Formula & Space group & System & Theory & Remark & Result \\
\hline
Sr$_{3}$CaSe$_{4}$ & P4/mmm & p-type conduction & r²SCAN+SOC & - & thermopower at 600 K for a doping level of 1e+18 cm⁻³ 594 uV/K; thermopower at 600 K for a doping level of 1e+19 cm⁻³ 396 uV/K; thermopower at 600 K for a doping level of 1e+20 cm⁻³ 207 uV/K; thermopower at 600 K for a doping level of 1e+21 cm⁻³ 74 uV/K \\
Ca$_{2}$Sn$_{3}$O$_{8}$ & P6$_{3}$mc & T = 300 K & DFT (r2SCAN) & - & percentage ratio of third-order to harmonic forces under classical thermal sampling 15; 100 × τ$_{4ph}$⁻¹/τ$_{total}$⁻¹ for heat-carrying modes 4; percentage of lattice thermal conductivity from wave-like tunnelling 6 \\
Lu$_{2}$CAt$_{2}$ & P$\bar{3}$m1 & - & r²SCAN+rVV10 & may be too low, without LO-TO splitting & highest lattice vibrational frequency 501 cm⁻¹ \\
Zn$_{2}$In$_{2}$S$_{5}$ & R3m & - & r²SCAN+SOC & The undoped crystal's own electrons and holes change the coefficient by 10 μV/K or more up to 10¹⁹ per cm³ at 600 K and up to 10¹⁹ at 900 K, and the second set's often at heavier doping and lower temperature too. Those values, of which some even have their sign reversed, hang on the gap, and on giving electrons and holes the same relaxation time. r2SCAN usually makes a gap too narrow. HSE06 gives these bands a gap of 0.85 eV & carrier concentration n = p in the undoped material at room temperature 8.3e+15 cm^-3; carrier concentration n = p in the undoped material at 600 K 8.1e+17 cm^-3; carrier concentration n = p in the undoped material at 900 K 4.9e+18 cm^-3 \\